Calculated properties

Formula	Space group	Case	Method	Surface formation energy [J/m^2]
HfTaNiSi2	C2/m	(010) surface, 7.6 Å film	DFT-r2SCAN	2.53